Crystal & Case & Method & Remark & Relative reduction in κ$_{ph}$ (300 K) [%] & 1/κ$_{defective}$ − 1/κ$_{pristine}$ at 300 K [m K/kW] \\
\hline
GaN (gallium(III) nitride) & platinum at the gallium position, charge state -1, 2 unpaired electrons, free-carrier scattering neglected, defect concentration 1 × 10²⁰ cm⁻³, directionally averaged & PBEsol (partly with r2SCAN force constants) + T-matrix and Boltzmann transport & the same calculation in r2SCAN missed its lab check on dopants that give free carriers; the defect's scattering is probably a little low; leaves out scattering by the defect's spin or reorientation & 73 & 12 \\
diamond (carbon) & argon in an interstitial position, 1 × 10²⁰ neutral defects per cubic centimeter & HSE06 (partly with r2SCAN force constants) + T-matrix and Boltzmann transport & the same calculation in r2SCAN missed its lab check; from a small supercell, whose images affect the defect strongly & 74 & 1.1 \\